Computed values

ZnMn2CrO6 (R3, #146), (0001) plane strained biaxially by -0.75% by CHGNet 0.3.0 (machine-learned potential) -> energy difference ΔE with respect to the unstrained lattice 0.706 meV/atom, mean biaxial stress (tension positive) -1.611 GPa
Na4Cd4P2BiSb (Pm, #6), applied [100]–[010] shear of +3.38% by BEEF-vdW -> energy difference ΔE with respect to the unstrained lattice 1.544 meV/atom, τ 0.519 GPa